DFT results

| compound | symmetry | functional | result |
|---|---|---|---|
| intermetallic Ca₂AgAu₃Zn₄ | P-4m2, tetragonal | r²SCAN | stiffness coefficient c11 81.2 GPa; stiffness coefficient c12 68.1 GPa; stiffness coefficient c13 75.6 GPa; stiffness coefficient c33 115 GPa; stiffness coefficient c44 22.8 GPa; stiffness coefficient c66 23.2 GPa |
| BaXe₅F₂₂As₂ | Fmmm, orthorhombic | r²SCAN | stiffness coefficient c44 7.2 GPa; stiffness coefficient c55 8.3 GPa; stiffness coefficient c66 2.7 GPa |
| C₁₆H₁₂CdN₁₀S₂ | P-1, triclinic | r2SCAN+rVV10 | stiffness coefficient c11 28.4 GPa; stiffness coefficient c12 12.5 GPa; stiffness coefficient c13 11.5 GPa; stiffness coefficient c22 21.8 GPa; stiffness coefficient c23 14.6 GPa; stiffness coefficient c33 24.7 GPa |
| K3SmSi2O7 | P63/mcm | r²SCAN | stiffness coefficient c11 142 GPa; stiffness coefficient c12 66.5 GPa; stiffness coefficient c13 56.7 GPa; stiffness coefficient c33 166 GPa; stiffness coefficient c44 44.9 GPa |
| Ca3Zn8In | R3m | r²SCAN | stiffness coefficient c11 94.0 GPa; stiffness coefficient c12 39.6 GPa; stiffness coefficient c13 32.3 GPa; stiffness coefficient c33 104 GPa; stiffness coefficient c44 11.1 GPa; stiffness coefficient c14 -6.3 GPa |
| nickel vanadium fluoride NiV₂F₁₂ | P-1, triclinic | r2SCAN+U+rVV10 | stiffness coefficient c44 20.9 GPa; stiffness coefficient c55 20.3 GPa; stiffness coefficient c66 21.4 GPa; stiffness coefficient c14 -4.1 GPa; stiffness coefficient c15 -2.9 GPa; stiffness coefficient c16 -0.9 GPa |
| BaAs2Te2Se6 | P-1 | r2SCAN+rVV10 | stiffness coefficient c44 18.7 GPa; stiffness coefficient c55 8.3 GPa; stiffness coefficient c66 8.7 GPa; stiffness coefficient c14 3.6 GPa; stiffness coefficient c15 -0.1 GPa; stiffness coefficient c16 2.5 GPa |
| Zr3TaN4 | R-3m | r²SCAN | stiffness coefficient c11 484 GPa; stiffness coefficient c12 161 GPa; stiffness coefficient c13 202 GPa; stiffness coefficient c33 450 GPa; stiffness coefficient c44 202 GPa; stiffness coefficient c14 -56.1 GPa |
| Cr₃Se₂S₂ | C2/m, monoclinic | r²SCAN | stiffness coefficient c11 140 GPa; stiffness coefficient c12 39.6 GPa; stiffness coefficient c13 50.5 GPa; stiffness coefficient c22 153 GPa; stiffness coefficient c23 56.3 GPa; stiffness coefficient c33 127 GPa |
| BaMg2(BO3)2 | P-1 | r²SCAN | stiffness coefficient c44 23.9 GPa; stiffness coefficient c55 32.8 GPa; stiffness coefficient c66 33.3 GPa; stiffness coefficient c14 -8.3 GPa; stiffness coefficient c15 33.2 GPa; stiffness coefficient c16 -1.3 GPa |
| C₄H₁₄F₅N₂Sc | Ibam, orthorhombic | r2SCAN+rVV10 | stiffness coefficient c44 19.6 GPa; stiffness coefficient c55 10.8 GPa; stiffness coefficient c66 16.3 GPa |
| neighborite (sodium magnesium fluoride) | - | r²SCAN | stiffness coefficient c11 150 GPa; stiffness coefficient c12 44.3 GPa; stiffness coefficient c13 55.6 GPa; stiffness coefficient c22 148 GPa; stiffness coefficient c23 39.6 GPa; stiffness coefficient c33 128 GPa |
| Li₃ScB₂O₆ | P2₁/c, monoclinic | r²SCAN | stiffness coefficient c11 234 GPa; stiffness coefficient c12 46.7 GPa; stiffness coefficient c13 46.0 GPa; stiffness coefficient c22 146 GPa; stiffness coefficient c23 73.5 GPa; stiffness coefficient c33 187 GPa |
| AlAgSeS | Cc, monoclinic | r²SCAN | stiffness coefficient c46 -1.8 GPa |
| Te2SeO7 | Pmn21 | r2SCAN+rVV10 | stiffness coefficient c11 62.3 GPa; stiffness coefficient c12 36.1 GPa; stiffness coefficient c13 20.7 GPa; stiffness coefficient c22 53.9 GPa; stiffness coefficient c23 19.9 GPa; stiffness coefficient c33 50.4 GPa |
| zinc titanium tungsten oxide Zn₂TiWO₆ | R3, rhombohedral | r2SCAN+U | stiffness coefficient c11 324 GPa; stiffness coefficient c12 189 GPa; stiffness coefficient c13 158 GPa; stiffness coefficient c33 286 GPa; stiffness coefficient c44 10.3 GPa; stiffness coefficient c14 3.0 GPa |
| C3H14AgClN6OS3 | P-1 | r2SCAN+rVV10 | stiffness coefficient c11 32.4 GPa; stiffness coefficient c12 18.6 GPa; stiffness coefficient c13 10.7 GPa; stiffness coefficient c22 29.4 GPa; stiffness coefficient c23 13.2 GPa; stiffness coefficient c33 27.1 GPa |
| CaCl2 | Pbcn | r2SCAN+rVV10 | stiffness coefficient c44 10.5 GPa; stiffness coefficient c55 13.5 GPa; stiffness coefficient c66 19.3 GPa |
| C₁₆H₃₂N₂O₉ | C2, monoclinic | r2SCAN+rVV10 | stiffness coefficient c44 10.3 GPa; stiffness coefficient c55 11.1 GPa; stiffness coefficient c66 12.9 GPa; stiffness coefficient c15 -6.8 GPa; stiffness coefficient c25 1.8 GPa; stiffness coefficient c35 2.8 GPa |
| intermetallic ZrVMo | Imma, orthorhombic | r²SCAN | stiffness coefficient c44 50.2 GPa; stiffness coefficient c55 39.2 GPa; stiffness coefficient c66 40.0 GPa |
| Cd₂Ge₃O₈ | C2/m, monoclinic | r²SCAN | stiffness coefficient c44 83.0 GPa; stiffness coefficient c55 58.0 GPa; stiffness coefficient c66 26.3 GPa; stiffness coefficient c15 8.9 GPa; stiffness coefficient c25 -5.0 GPa; stiffness coefficient c35 -47.9 GPa |
| strontium zirconium tin oxide Sr₂ZrSnO₆ | Fm-3m, cubic | r²SCAN | stiffness coefficient c11 328 GPa; stiffness coefficient c12 87.5 GPa; stiffness coefficient c44 84.6 GPa |
| Ba7Fe6S14 | C2/c | r2SCAN+rVV10 | stiffness coefficient c46 -5.5 GPa |
| thulium manganite | P6₃cm, hexagonal | r2SCAN+U | stiffness coefficient c11 244 GPa; stiffness coefficient c12 125 GPa; stiffness coefficient c13 131 GPa; stiffness coefficient c33 352 GPa; stiffness coefficient c44 106 GPa |